{"compound": "SrRh2P2", "space_group": "I4/mmm", "method": "HSE06", "N(E) within ~0.4 eV of EF [states/eV per atom]": 0.453}